LAK run on La-Pb-Sn compound La₆PbSn (space group #123) finished: N(E) within ~0.4 eV of EF = 1.194 states/eV per atom
vdW-DF-cx run on indium (space group #166), neutral interstitial indium (Inᵢ), 27-atom cell (remark: doubtful: the cell, or its vacuum, may be too small for this result) finished: N(E) within ~0.4 eV of EF = 0.475 states/eV per atom
DFT-r2SCAN run on C15 ZrV₂, titanium on the zirconium site (Ti_{Zr}), 12.5% Ti (remark: doubtful) finished: N(E) within ~0.4 eV of EF = 1.760 states/eV per atom
rSCAN run on GeSi3C3Sn (space group Pm) finished: N(E) within ~0.4 eV of EF = 0.066 states/eV per atom